First-principles data

* FeCoB2 in Amm2, #38: r2SCAN+rVV10 (remark: doubtful: it includes the strain energy of another functional's geometry) E_form -0.26 eV per atom
* Ti2ZrRuN4 in P-6m2, #187, pressure: 6 GPa: optB88-vdW electronic density of states near the Fermi level (within about 0.2 eV) 0.669 states/eV per atom